Simulation summary

crystal & symmetry & case & method & remark & result \\
\hline
Ba2BiTaO6 & P4/mmm & under 16 GPa & revPBE & - & density of states within about 0.2 eV of the Fermi level 0.118 states/eV per atom \\
Al2GaN3 & P3m1 & - & DFT (PBEsol) & - & volume 10.8 Å³/atom \\
hexagonal diamond Sn & P63/mmc & - & DFT (PBE) & doubtful & density of states within about 0.2 eV of the Fermi level 0.044 states/eV per atom \\
IrAl & P3m1 & (0001) in-plane biaxial strain of -1% & DFT (PBE) & - & strain normal to the (0001) plane 0.635 % \\